Si0.5Ge0.5(100), with OH on each dimer's Si and H on its Ge, on alternate sides of the row, etch step (*Ge)2(*GeH)Si(OH) + H2O(g) + H2O(g) → (*Ge)(*GeH)Si(OH)2 + *GeH + H2O(g) (H2O breaking the Si-Ge back bond, with a second H2O as the proton's relay), at the Si that starts bonded to O at 1.66, Ge at 2.39, Ge at 2.39 and Ge at 2.46 Å, whose 2.39 Å bond breaks, 1.22 nm² cell; r2SCAN+rVV10 (remark: not checked against measurements; one random arrangement of the alloy); co-adsorption energy of both molecules before reaction (negative if bound) -1.35 eV; reaction energy (from the separated reactants to the separated products) -0.44 eV; reaction energy (from the separated reactants to the separated products, at the best site found) -0.55 eV; reaction energy (from the separated reactants to the adsorbed products, before desorption) -0.97 eV; desorption energy of the gaseous product 0.53 eV
clean GaN(10-10), ordered monolayer of the sulfonic acid C10H5F17O3S (R-SO3H → RSO3* + H*, R = 1H,1H,2H,2H-perfluorodecyl, H* on a surface anion), 2.03 molecules/nm², 1 per cell; rev-vdW-DF2 (remark: this kind of calculation missed its lab check; such changes were mostly too negative); change in work function on coating (the step in the vacuum level, with no band bending) 0.45 eV
second intermediate in the aqueous cleavage of the Si-N bond of Si(NHSiH3)(NH2)2-NH2 (a cluster model of silicon nitride) by OH⁻ with N(CH3)4⁺, 3 further explicit waters, etchant at 1 mol/L, its parts already together, associative path; at this point: adduct; B3LYP-D4/C-PCM; Si-N distance (bond to the leaving group) 1.768 Å; Si-O distance (new bond) 1.762 Å; angle between the new bond and the bond to the leaving group 94 degrees
trigonal N1 V2 (P-31m, no. 162), In diffusing by the vacancy mechanism, replacing vanadium, with a vanadium-site vacancy as its partner; DFT-r2SCAN (remark: not checked against measurements; activation energies built on it missed their lab check); migration barrier (along [001]) 3.04 eV; upper bound on the migration barrier (in all three dimensions) 3.07 eV; top of the highest hop in which the guest moves (above the lowest guest-vacancy pair) 3.01 eV
monoclinic-phase (P21/c) ZrO₂ (001) capacitor with shorted O-terminated RuO₂(100) top and bottom electrodes, 8 cation planes thick, clamped to the polar phase's lattice, twofold axis a along the polar phase's long axis, rutile RuO2 strained to fit the film, abrupt single-domain model; PBEsol on r2SCAN+rVV10 geometries (remark: the same calculation in HSE06 missed its lab check; an electrode reconstructed); electron barrier (mean of both interfaces) 2.15 eV; hole barrier (mean of both interfaces) 1.50 eV
the aqueous cleavage of the Sn-O bond of Sn(OH)F2-OSn(OH)3 (a cluster model of SnO2) by H3PO4, 3 further explicit waters, etchant at 1 mol/L, a path on which the metal first binds the new group; PBE0-D3(BJ)/SMD//B3LYP-D4 (remark: this method missed its lab check; no saddle was found, so a constrained structure stands in for it; includes the metal's uptake of water; the metal may hold too few waters; forms with a further bridge, which can be much lower, were left out); Gibbs energy of the second transition state relative to the separated reactants (Sn-O breaks, 25 °C) -92.1 kJ/mol
gaseous Ti(CH2SiMe3)Cl3, name: trichloro(trimethylsilylmethyl)titanium; binary-encounter-Bethe (BEB) theory on G0W0 levels//ωB97X-D3(BJ) (remark: not checked against measurements); electron-impact ionization rate coefficient (Maxwellian electrons, kT = 2 eV) 5.3e-16 m³/s; electron-impact ionization rate coefficient (Maxwellian electrons, kT = 3 eV) 5.2e-15 m³/s; electron-impact ionization rate coefficient (Maxwellian electrons, kT = 5 eV) 3.8e-14 m³/s; electron-impact ionization rate coefficient (Maxwellian electrons, kT = 10 eV) 2.1e-13 m³/s
Gd- and F-doped o-HfO₂ (Pca2₁), Gd on 12.5% of cation sites and F on 6.25% of anion sites, unstressed, disorder represented by a single Hf₂₈Gd₄O₆₀F₄ quasirandom cell; r2SCAN+rVV10; mean Born effective charge of Gd 4.02 e; mean Born effective charge of Hf 5.14 e; mean Born effective charge of O -2.56 e; mean Born effective charge of F -1.55 e
rutile TiO2 with 1 Pb for Ti and 2 interstitial H in 16 formula units, lowest arrangement found, stress-free, space group P1, the ideal rutile cell's axes a ≤ b; PBEsol on r2SCAN+rVV10 geometries (remark: not checked against measurements; the rutile cell can't hold a distortion that may lower it); mean Born effective charge of O along a -2.91 e; mean Born effective charge of O along b -2.94 e; mean Born effective charge of O along c -3.44 e; mean Born effective charge of H along a 0.81 e; mean Born effective charge of H along b 0.53 e; mean Born effective charge of H along c 0.40 e
cubic Al1 Ru1 (Pm-3m, no. 221), Re diffusing by the vacancy mechanism, Re substituting for Ru together with an Ru vacancy as the initial state, whose lowest-energy solute-vacancy complex places Re on an Al site; PBEsol on r2SCAN geometries (remark: not checked against measurements; the host rearranges differently round the pair and the lone vacancy); solute-vacancy binding energy (positive if they attract) 0.09 eV
gaseous W(CO)4(PH3), name: tetracarbonyl(phosphine)tungsten; G0W0@ωB97X-D3(BJ)//ωB97X-D3(BJ) (remark: not checked against measurements); binding energy of occupied level 13 (counted from the highest, with levels of like energy grouped) 17.7 eV; binding energy of occupied level 14 (counted from the highest, with levels of like energy grouped) 18.3 eV; binding energy of occupied level 15 (counted from the highest, with levels of like energy grouped) 18.8 eV; binding energy of occupied level 16 (counted from the highest, with levels of like energy grouped) 22.0 eV; binding energy of occupied level 17 (counted from the highest, with levels of like energy grouped) 33.1 eV; binding energy of occupied level 18 (counted from the highest, with levels of like energy grouped) 34.1 eV
single Ir atom adsorbed on Co(10-10); transition-state theory on r2SCAN+rVV10 with RPBE's prefactor (remark: this method missed its lab check on barriers; the search for paths was incomplete; only a scale, as the barrier is under 3 kT); rate per path of hopping in the easiest direction (400 °C) 2e+11 s⁻¹
N dangling bond (backed by three Ga) near the interface of Si₃N₄ on GaN(1-100), 0.8 Å into the GaN from interface 1, E_F at the GaN VBM, vs. H₂ molecules; HISS (remark: one site in one model; not checked against measurements); formation energy from the H-passivated site (charge +1) 1.30 eV; formation energy from the H-passivated site (charge -1) 4.60 eV
amorphous In-Ga-Zn oxide (In:Ga:Zn = 2:1:2), O atom (bonded to 2 In and 2 Zn; 3.61 Å from the defect) at an O vacancy holding two H (charge +2; as one H on metal and a hydroxyl; the missing O was bonded to 1 In, 1 Ga and 1 Zn; nearest metals Ga at 1.7 Å, In at 2.3 Å, Zn at 2.4 Å, In at 3.3 Å and Zn at 3.4 Å); HSE06 on r2SCAN geometries (remark: such values missed their lab check; a learned potential made the glass); quadrupole coupling C_Q of ¹⁷O -1.89 MHz
Cu_i at the (11-22) twin boundary in WC-type TaN, solute coverage of one atom per 0.84 nm²; RPBE (remark: not checked against measurements); Rice-Wang change in the work of separation per solute atom (negative if embrittling) (solute at its most stable site on either fracture surface) 0.01 eV
amorphous Ga-Zn oxide (Ga:Zn = 1:2), Zn atom (bonded to 4 O; 3.82 Å from the defect) at an O vacancy holding two H (charge 0; as two H on metals; the missing O was bonded to 1 Ga and 3 Zn; nearest metals Zn at 2.0 Å, Ga at 2.2 Å, Zn at 2.3 Å, Zn at 2.3 Å and Ga at 3.3 Å); DFT-r2SCAN (remark: such values missed their lab check; a learned potential made the glass); quadrupole coupling C_Q of ⁶⁷Zn -16.7 MHz; field-gradient asymmetry η 0.49